Simulation summary

1. MgMoF<sub>6</sub> (space group R-3): r²SCAN+U formation enthalpy -3.17 eV/atom
2. CaGaN (space group P4/nmm): phonons alone in r²SCAN, at 300 K electron mean free path λ at 300 K (r2SCAN, with any SOC correction) 17.8 nm, phonon-limited electrical resistivity at 300 K 14.10 μΩ cm
3. YIrSi (space group Pnma): r2SCAN net magnetic moment μ 0.00 μB/atom
4. (31-1)-oriented aluminum chloride surface (space group C2/m): r²SCAN+rVV10 surface formation energy 0.13 J m⁻²